First-principles data

Task: estimate the HSE06 result for a vanadium substitutional on titanium in anatase TiO2 (charge -1, spin 1, about C2v symmetry, nucleus: Ti with 6 O at 1.93 to 2.01 Å, 3.0 Å from the atom with the most spin, mean of 2 alike) (remark: not checked against measurements).
Answer: ⁴⁷Ti QCC 1.36 MHz